First-principles data

## In3AsSb2 [C2/m], (100) surface, 9.1 Å film
r2SCAN+D4 results
surface energy: 0.43 J/m²

## AlCoTi(001) surface [Cmcm, no. 63], t_film = 10.0 Å
HSE12 results
remark: doubtful: it includes the strain energy of another functional's geometry
surface energy: 2.36 J/m²

## chalcopyrite CuBS₂, point defect Co(Cu), sublattice concentration 1/8
r²SCAN results
lattice constant a: 4.986 Å
lattice constant c: 9.025 Å
mean distance from the doped site to its 4 nearest neighbours: 2.232 Å
change in volume per atom: -0.275 %

## Y2Ni12P7 [P-6], S substituting for P (3-fold site), 1 in 14
HSE results
density of states within about 0.4 eV of the Fermi level: 0.356 states/eV per atom

## Ti₃La₄LiO₁₂ [P1̄, no. 2], neutral point defect La(Ti) (site 2 of 3), supercell of 40 atoms
HSE results
remark: doubtful
net spin moment of the cell: 1 μB

## Cu₄Sc₂YMg [R3̄m, no. 166], point defect Fe(Cu) (11-fold site), sublattice concentration 1/16
r²SCAN results
density of states within about 0.4 eV of the Fermi level: 0.605 states/eV per atom

## W3Mo4 [I4/mmm], neutral Mo vacancy (site 2 of 2), 35-atom cell, Mo-rich
BLYP results
remark: doubtful: it includes the strain energy of another functional's geometry
formation energy: 1.78 eV

## PtGdP, thin (112̄0)-oriented layer, thickness t ≈ 10 Å
PBEsol+U+D3(BJ) results
work function: 4.06 eV

## Pd₅Ti₂(001) surface [C2/c, no. 15], t_film = 10.6 Å
HSE results
work function: 3.99 eV

## IrFeV₆ [Pm3̄, no. 200], point defect Mn(Fe), sublattice concentration 1/4
r²SCAN results
lattice constant a: 4.693 Å
mean distance from the doped site to its 12 nearest neighbours: 2.613 Å
change in volume per atom: 0.140 %

## CaZn4Al2 [I4/mmm], (101) surface, 4.1 Å film
r2SCAN+D3(BJ)-ATM results
density of states within about 0.2 eV of the Fermi level: 0.525 states/eV per atom

## SrCa3Pd4 [P4/mmm]
optPBE-vdW results
density of states within about 0.4 eV of the Fermi level: 0.375 states/eV per atom

## WV₃TiTa [R3m, no. 160]
HSE12s results
volume: 15.1 Å³ per atom

## Al₂FeCrMg₂O₈ [Imm2, no. 44]
optPBE-vdW results
remark: not the ground state
formation energy: -2.59 eV per atom

## Pt₅RuTi₂ [Pbam, no. 55], neutral point defect Ru(Pt) (site 3 of 3), supercell of 32 atoms
SCAN results
density of states within about 0.4 eV of the Fermi level: 0.475 states/eV per atom

## BiZr₈(001) surface [I4/mmm, no. 139], t_film = 4.2 Å
HSE results
work function: 3.47 eV